First-principles data

HSE06 on r2SCAN geometries run on a-InGaZnO4 (cooling rate 3 K/ps), Ga atom (bonded to 4 O; 3.55 Å from the defect) at interstitial H (charge -1; as a hydroxyl; nearest metals Zn at 2.3 Å, Zn at 2.6 Å, Zn at 2.6 Å, In at 2.7 Å and Zn at 2.9 Å) (remark: such values missed their lab check; a learned potential made the glass; metals trap two of the electrons, and in HSE06 such forms are almost never as stable as charge +1; includes a lasting rearrangement of the glass) finished: ⁷¹Ga quadrupolar coupling constant C_Q = 18.4 MHz